## Hf2GaAl3 in R-3m
DFT-LDA results
DOS within ~0.2 eV of E_F: 0.356 states/eV per atom